First-principles data

HSE06 on r²SCAN geometries gives a Ga atom (bonded to 5 O at 1.88 to 2.02 Å) in amorphous In-Ga-Zn oxide (In:Ga:Zn = 2:2:1) (defect-free, quenched sample 5) (remark: such values missed their lab check; a learned potential made the glass) a C_Q (e²qQ/h) of ⁷¹Ga of -11.1 MHz. r²SCAN with semicore states predicts that a Ga atom (bonded to 5 O at 1.90 to 1.97 Å) in amorphous oxide with a metal composition of In:Ga:Zn = 10:1:1 (defect-free, quenched sample 3) (remark: such values missed their lab check; a learned potential made the glass) has a C_Q (e²qQ/h) of ⁷¹Ga of 16.0 MHz.